wurtzite GaN with Mg on 12.5% of the cation sites and compensating vacancies on 4.17% of the N sites (stress-free, one quasi-random Ga42Mg6N46 cell, single domain) was studied in HSE06 (remark: the same calculation in r2SCAN+rVV10 missed its lab check), where its piezoelectric coefficient d33 equals 4.3 pm/V, its piezoelectric coefficient d31 equals -2.0 pm/V, its piezoelectric coefficient d15 equals -3.9 pm/V and its thin-film piezoelectric coefficient d33,f along c, substrate-clamped equals 3.11 pm/V.
wurtzite AlN with 4.17% Sr and 4.17% Ge on the cation sublattice (stress-free, Al44Sr2Ge2N48 SQS supercell, one configuration, monodomain) was studied in LDA (remark: the same calculation in r2SCAN+rVV10 missed its lab check), where its piezoelectric coefficient d33 equals 6.3 pm/V, its piezoelectric coefficient d31 equals -2.6 pm/V, its piezoelectric coefficient d15 equals -4.0 pm/V and its thin-film piezoelectric coefficient d33,f along c, substrate-clamped equals 4.66 pm/V.
polar orthorhombic (Pca21) Hf0.5Zr0.5O2 with Cr on 6.25% of the cation sites and compensating vacancies on 1.56% of the O sites (stress-free, one quasi-random Hf15Zr15Cr2O63 cell, single domain, axis 1 the long one and 3 along the polarization as counted from fluorite) was studied in PBEsol (remark: not checked against measurements), where its piezoelectric coefficient d33 equals -3.0 pm/V, its piezoelectric coefficient d31 equals -2.0 pm/V, its piezoelectric coefficient d32 equals -1.8 pm/V, its piezoelectric coefficient d15 equals -2.8 pm/V, its piezoelectric coefficient d24 equals 7.6 pm/V and its thin-film piezoelectric coefficient d33,f along c, substrate-clamped equals -4.24 pm/V.
Within HSE06, wurtzite AlN with 12.5% Be and 12.5% Sn on the cation sublattice (stress-free, Al36Be6Sn6N48 SQS supercell, one configuration, monodomain) (remark: the same calculation in r2SCAN+rVV10 missed its lab check) is found to have a piezoelectric coefficient d33 of 6.1 pm/V, a piezoelectric coefficient d31 of -2.5 pm/V, a piezoelectric coefficient d15 of -2.7 pm/V and a thin-film piezoelectric coefficient d33,f along c, substrate-clamped of 4.52 pm/V.
wurtzite GaN with 4.17% Ca and 2.08% Ta on the cation sublattice (stress-free, Ga45Ca2TaN48 SQS supercell, one configuration, monodomain) was studied in HSE06 (remark: the same calculation in r2SCAN+rVV10 missed its lab check), where its piezoelectric coefficient d33 equals 3.3 pm/V, its piezoelectric coefficient d31 equals -1.6 pm/V, its piezoelectric coefficient d15 equals -3.1 pm/V and its thin-film piezoelectric coefficient d33,f along c, substrate-clamped equals 2.37 pm/V.
wurtzite GaN with B on 6.25% of the cation sites (stress-free, one quasi-random Ga45B3N48 cell, single domain) was studied in r2SCAN+rVV10 (remark: this method missed its lab check), where its piezoelectric coefficient d33 equals 2.2 pm/V, its piezoelectric coefficient d31 equals -1.2 pm/V, its piezoelectric coefficient d15 equals -2.6 pm/V and its thin-film piezoelectric coefficient d33,f along c, substrate-clamped equals 1.65 pm/V.
w-Al0.83Sc0.17N:Gd with Gd at 16.7% of cation sites (stress-free, Al32Sc8Gd8N48 SQS supercell, one configuration, monodomain) was studied in r2SCAN (remark: the same calculation in r2SCAN+rVV10 missed its lab check), where its piezoelectric coefficient d33 equals 14.8 pm/V, its piezoelectric coefficient d31 equals -6.0 pm/V, its piezoelectric coefficient d15 equals -4.0 pm/V and its thin-film piezoelectric coefficient d33,f along c, substrate-clamped equals 8.56 pm/V.
Within PBEsol, wurtzite GaN with 4.17% Li and 4.17% P on the cation sublattice (stress-free, Ga44Li2P2N48 SQS supercell, one configuration, monodomain) (remark: the same calculation in r2SCAN+rVV10 missed its lab check) is found to have a piezoelectric coefficient d33 of 2.8 pm/V, a piezoelectric coefficient d31 of -1.5 pm/V, a piezoelectric coefficient d15 of -3.2 pm/V and a thin-film piezoelectric coefficient d33,f along c, substrate-clamped of 2.02 pm/V.
wurtzite GaN with Zn on 8.33% of the cation sites and Si on 8.33% of the cation sites (stress-free, one quasi-random Ga40Zn4Si4N48 cell, single domain) was studied in r2SCAN+rVV10 (remark: this method missed its lab check), where its piezoelectric coefficient d33 equals 2.6 pm/V, its piezoelectric coefficient d31 equals -1.4 pm/V, its piezoelectric coefficient d15 equals -3.2 pm/V and its thin-film piezoelectric coefficient d33,f along c, substrate-clamped equals 1.88 pm/V.
Within r2SCAN, Hf0.5Zr0.5O2:(Al,Ta) in the polar Pca2₁ phase, on 12.5% and 12.5% of cation sites respectively (fully relaxed (zero stress), one Hf12Zr12Al4Ta4O64 SQS realization, single ferroelectric domain, Voigt axes 1 ∥ long lattice vector and 3 ∥ P counted from fluorite) (remark: not checked against measurements; the polar phase is strongly distorted; uncertain, as one strain is very soft; functionals disagree widely) is found to have a piezoelectric coefficient d33 of -22.8 pm/V.
wurtzite Ga0.75Sc0.25N with B on 12.5% of the cation sites (stress-free, one quasi-random Ga30Sc12B6N48 cell, single domain) was studied in HSE06 (remark: the same calculation in r2SCAN+rVV10 missed its lab check), where its piezoelectric coefficient d33 equals 12.6 pm/V, its piezoelectric coefficient d31 equals -4.7 pm/V, its piezoelectric coefficient d15 equals -2.0 pm/V and its thin-film piezoelectric coefficient d33,f along c, substrate-clamped equals 8.15 pm/V.
Within LDA, oxygen-doped wurtzite GaN (6.25% of the anion sites) with 2.08% compensating cation vacancies (Ga47N45O3 supercell, cell relaxed to zero stress, no domain walls) (remark: the same calculation in r2SCAN+rVV10 missed its lab check) is found to have a piezoelectric coefficient d33 of 2.8 pm/V, a piezoelectric coefficient d31 of -1.6 pm/V, a piezoelectric coefficient d15 of -3.7 pm/V and a thin-film piezoelectric coefficient d33,f along c, substrate-clamped of 2.03 pm/V.
wurtzite AlN with 25% Mg and 25% Zr on the cation sublattice (stress-free, Al24Mg12Zr12N48 SQS supercell, one configuration, monodomain) was studied in r2SCAN (remark: the same calculation in r2SCAN+rVV10 missed its lab check), where its piezoelectric coefficient d33 equals 39.1 pm/V, its piezoelectric coefficient d31 equals -13.7 pm/V, its piezoelectric coefficient d15 equals -2.7 pm/V and its thin-film piezoelectric coefficient d33,f along c, substrate-clamped equals 18.71 pm/V.
wurtzite GaN with Mg on 25% of the cation sites and Hf on 25% of the cation sites (stress-free, one quasi-random Ga24Mg12Hf12N48 cell, single domain) was studied in r2SCAN (remark: the same calculation in r2SCAN+rVV10 missed its lab check), where its piezoelectric coefficient d33 equals 22.5 pm/V, its piezoelectric coefficient d31 equals -7.8 pm/V, its piezoelectric coefficient d15 equals -3.0 pm/V and its thin-film piezoelectric coefficient d33,f along c, substrate-clamped equals 12.84 pm/V.
Within HSE06, w-Zn0.67Mg0.33O with 12.5% Al and 6.25% compensating vacancies on the cation sublattice (stress-free, Zn23Mg16Al6O48 SQS supercell, one configuration, monodomain) (remark: the same calculation in r2SCAN+rVV10 missed its lab check) is found to have a piezoelectric coefficient d33 of 16.1 pm/V, a piezoelectric coefficient d31 of -6.6 pm/V, a piezoelectric coefficient d15 of -8.2 pm/V and a thin-film piezoelectric coefficient d33,f along c, substrate-clamped of 9.10 pm/V.
wurtzite Zn0.67Mg0.33O with Sn on 2.08% of the cation sites and compensating vacancies on 2.08% of the cation sites (stress-free, one quasi-random Zn30Mg16SnO48 cell, single domain) was studied in LDA (remark: the same calculation in r2SCAN+rVV10 missed its lab check; uncertain, as one strain is very soft; linear only in small strains; functionals disagree widely), where its piezoelectric coefficient d33 equals 98.6 pm/V.